An O vacancy (charge +2; 1.5 Å into the amorphous SiO2 from the interface at the C face (000-1) of 4H-SiC; nearest its centre are O at 1.8 Å, Si at 2.2 Å and Si at 2.2 Å) in a stack of nitrided SiO2 on the polar faces of 4H-SiC was studied in PBEsol on HSE06 geometries (remark: atoms' shifts narrowly missed their lab check; one small model of the interface), where its Si 2p ΔBE due to the defect (initial state, single atom, r = 3.0 Å from the defect centre) equals 1.42 eV, its defect-induced O 1s BE shift without final-state effects (one atom 3.0 Å from the defect center, lower signed value of the 2 site types there) equals 1.72 eV, its initial-state O 1s core-level shift (CLS) in binding energy due to the defect for a single atom at 3.0 Å from its centre (higher in value of 2 inequivalent sites there) equals 1.97 eV, its N 1s ΔBE due to the defect (initial state, single atom, r = 3.0 Å from the defect centre) equals 1.05 eV, its C 1s ΔBE due to the defect (initial state, single atom, r = 3.1 Å from the defect centre) equals 1.43 eV and its Si 2p ΔBE due to the defect (initial state, single atom, r = 3.2 Å from the defect centre) equals 0.99 eV.